[PBEsol] Li2ZrMoO6 (R3), at 7.5 GPa (remark: doubtful): harmonic average of the effective mass of holes over crystal directions = 1.961 m₀
[vdW-DF-cx] SnCdS2, 2D slab: harmonic average of the effective mass of holes over crystal directions = 0.653 m₀
[PBEsol] ZrSi5C6 (P31m): harmonic average of the effective mass of holes over crystal directions = 1.086 m₀
[GFN1-xTB (tight binding)] β-Si3N4, strained +1.5% in shear between [1-100] and [11-20]: harmonic average of the effective mass of holes over crystal directions = 1.702 m₀, strain energy = 0.639 meV atom⁻¹, stress in shear = 1.204 GPa
[LDA] ScInTiSiO7 (P1), fixed ScInGeSiO7 cell: harmonic average of the effective mass of holes over crystal directions = 1.678 m₀
[PBEsol] Y2ScInN4 (P4mm): harmonic average of the effective mass of holes over crystal directions = 0.365 m₀
[PBEsol] SnGe3O8 (Immm): harmonic average of the effective mass of holes over crystal directions = 1.328 m₀
[PBEsol] InScO3 (P6_3/mmc), +1.5% biaxial strain in (0001), no Poisson relaxation (remark: doubtful): harmonic average of the effective mass of holes over crystal directions = 0.646 m₀
[optB88-vdW] WMoS4 (P-6m2), +1% uniaxial deformation along [11-20]: harmonic average of the effective mass of holes over crystal directions = 0.719 m₀, strain energy = 1.156 meV atom⁻¹, uniaxial stress (+ tensile, − compressive) = 1.996 GPa
[GLLB-SC] Ca2OF2 (Cmmm) (remark: doubtful): harmonic average of the effective mass of holes over crystal directions = 3.454 m₀
[PBEsol] Ba2ZrSnO6 (Fm-3m), strained +3.6% in shear between [001] and [110] (remark: doubtful): harmonic average of the effective mass of holes over crystal directions = 1.204 m₀
[mBJ] Ag2AlInTe4 (I-4): harmonic average of the effective mass of holes over crystal directions = 0.387 m₀
[AM05] Ruddlesden–Popper Sr3Ti2O7 (I4/mmm): harmonic average of the effective mass of holes over crystal directions = 1.374 m₀
[BLYP] AlB3N2P2 (R3m): harmonic average of the effective mass of holes over crystal directions = 0.432 m₀
[PBEsol] Sb2WO6 (Aea2), +4.5% biaxial strain in the (010) plane, other dimensions held (remark: doubtful): harmonic average of the effective mass of holes over crystal directions = 3.567 m₀
[PBE+U] CrOBr, 2D slab: harmonic average of the effective mass of holes over crystal directions = 0.836 m₀, largest atomic spin magnetic moment = 3.010 μB
[LDA] GeSc4Te7 (P-3m1): harmonic average of the effective mass of holes over crystal directions = 0.344 m₀
[GFN1-xTB (tight binding)] B2NP (Amm2), at 3 GPa (remark: doubtful): harmonic average of the effective mass of holes over crystal directions = 0.550 m₀
[PBEsol] K2SnBrClI4 (I4mm) (remark: doubtful: the gap is so narrow that the bands may be inverted): harmonic average of the effective mass of holes over crystal directions = 0.756 m₀
[rev-vdW-DF2] Al4Se3S (P3m1): harmonic average of the effective mass of holes over crystal directions = 0.456 m₀
[PBEsol] InGa5N6 (P31m), +2% biaxial strain in (10-10), no Poisson relaxation: harmonic average of the effective mass of holes over crystal directions = 0.311 m₀, strain energy = 11.88 meV atom⁻¹, ⟨σ_∥⟩ (tension positive) = 7.824 GPa
[PBE] LaAgTi2O6 (P4/mmm) (remark: doubtful): harmonic average of the effective mass of holes over crystal directions = 1.506 m₀
[PBEsol] MgHf2O5 (Cmcm), +1% biaxial strain in (010), no Poisson relaxation (remark: doubtful): harmonic average of the effective mass of holes over crystal directions = 1.017 m₀, strain energy = 2.580 meV atom⁻¹
[r²SCAN+rVV10] Sc2Ge2Se5 (P-3m1): harmonic average of the effective mass of holes over crystal directions = 0.487 m₀